Computed values

[RPBE on rescaled r2SCAN geometries] RhAl in #221, unsupported (110) film with a thickness of 1.05 nm, made, 5 atomic layers, with 8 F atoms/nm² adsorbed in an ordered layer on the top face (remark: not checked against measurements): adsorption energy per F atom (against ½ F2, negative if bound, without zero-point energy) = -3.28 eV
[PBEsol + transition-state theory with r2SCAN vibrations] Al3Y in P63/mmc, 0.2 at.% excess Al (remark: the same calculation in r2SCAN missed its lab check on diffusion in compounds; a lower path may exist): Arrhenius activation energy at 300 °C of the net-transport (not tracer) diffusivity of whole formula units (in the basal plane) = 3.63 eV, log10 of the net-transport (not tracer) diffusivity of whole formula units in cm²/s at 100 °C (in the basal plane) = -50.8, log10 of the net-transport (not tracer) diffusivity of whole formula units in cm²/s at 300 °C (in the basal plane) = -33.7, log10 of the net-transport (not tracer) diffusivity of whole formula units in cm²/s at 400 °C (in the basal plane) = -28.9